Calculated properties

With DFT-r2SCAN, we obtain for Sc2AgCu (space group Cmcm) a mean atomic volume of 18.6 Å^3/atom.

With optPBE-vdW, we obtain for AuBaP (space group I-4m2) a computed bandgap of 0.00 eV.

Calculations on Ni2TiGe2 (space group I4/mmm) with DFT-PBEsol yield a density of states within about 0.4 eV of the Fermi energy of 0.763 states/eV per atom.

With DFT-PBEsol, we obtain for Ag2Ba (space group P6/mmm) an E_f of -0.24 eV atom⁻¹.

Calculations on cristobalite-type germanium oxide (space group P41212) with SG4 yield a me* of 0.46 mₑ.

Calculations on Ru2ZrSiGe (space group Pmmn) (2/2 SL) with DFT-PBEsol yield a computed bandgap of 0.00 eV.

With r2SCAN+rVV10, we obtain for Sn2Cr3V3 (space group R-3) (2/2 SL) a mean atomic volume of 14.0 Å^3/atom.

With DFT-r2SCAN, we obtain for RbKNb2O6 (space group Amm2) (1 + 1 superlattice) (remark: doubtful) a hole conductivity effective mass (directional harmonic mean) of 1.635 mₑ.

With DFT-PBEsol, we obtain for Al2PtCuCo (space group Pmm2) (1/1 SL) a mean atomic volume of 12.9 Å^3/atom.

With revTPSS, we obtain for Pt2Ag (space group P-3m1) a density of states within about 0.4 eV of the Fermi energy of 0.966 states/eV per atom.

Calculations on ordered ZnSe0.5S0.5 (space group P4/mmm) (3/3 SL) with DFT-r2SCAN yield a density of states within about 0.4 eV of the Fermi energy of 0.193 states/eV per atom.

With DFT-HSE06, we obtain for CdZnMg2SSe3 (space group Cm) (1/1 SL) a computed bandgap of 2.58 eV.

Calculations on WCrB8 (space group Pmn21) (2/2 SL) with DFT-HSE06 (remark: doubtful: it includes the strain energy of another functional's geometry) yield an E_f of -0.10 eV atom⁻¹.

With DFT (LDA), we obtain for a sheet of CaMgSbI an ionisation energy of 5.39 eV.

With WC, we obtain for RhNiCs2S4 (space group P2/m) (1/1 SL) a net magnetization of 0.11 μ_B/atom.

Measurements on TiB2 (P6/mmm) find a band gap of 0 eV (a metal, no gap). With AM05, we obtain for AlB2-type titanium diboride a computed bandgap of 0.00 eV.